Simulation summary

Compound & Case & Theory & Remark & ²⁵Mg nuclear quadrupole coupling constant [MHz] & Electric field gradient asymmetry parameter & Atomic spin population (Voronoi partitioning) [electrons] & Integrated s spin density inside the atomic PAW sphere [electrons] & Integrated p spin density inside the atomic PAW sphere [electrons] \\
\hline
periclase (MgO) & nearest-neighbor Li_Mg–Na_Mg pair, charge 0, spin 1, about C2v symmetry, nucleus: Mg with 6 O at 2.03 to 2.13 Å, 2.03 Å from the atom with the most spin, mean of 2 alike & hybrid DFT (HSE06) & HSE06, which gave the structure, may spread the hole too far & -2.16 & 0.69 & -0.004 & -0.002 & -0.001 \\